Calculated properties

| Crystal | Space group | Case | Theory | Result |
|---|---|---|---|---|
| Br<sub>5</sub>Li<sub>3</sub>Tl<sub>2</sub> | C2/m | +0.5% equibiaxial strain in (001) | DFT-r2SCAN | largest Br–ligand distance in the first coordination shell 2.859 Å; lattice strain perpendicular to the (001) planes -0.427 % |
| Hg<sub>4</sub>SSe<sub>3</sub> | Amm2 | external pressure of 3 GPa | MACE-MPA-0 (machine-learned potential) | volume 29 Å^3/atom |